DFT results

the H-elimination step cyclo[CH2CH2CH2CH2CH2]* → cyclo[CH2CH2CH2CH2CH]* + H* on an Mo(321) slab was studied in rev-vdW-DF2, where its C-H bond length in the transition state (breaking bond) equals 1.42 Å, its modulus of the imaginary harmonic frequency of the transition structure on a rigid slab equals 792 cm^-1, its net atomic Bader charges summed over the adsorbate in the transition state equals -0.32 e and its ZPE correction to the forward barrier equals -0.19 eV.
O bound to the Ni vacancy in dinickel silicide [Pnma, no. 62] (symmetry-distinct Ni site of lowest energy, 2 O–Si and 2 O–Ni contacts, vacancy creation included, O2 gas and elemental Ni as reservoirs) was studied in PBEsol on rescaled r2SCAN geometries (remark: not checked against measurements), where its energy of solution ΔE_sol (ZPE not included) equals 0.36 eV and its zero-point-corrected dissolution energy (zero-point term from r²SCAN) equals 0.39 eV.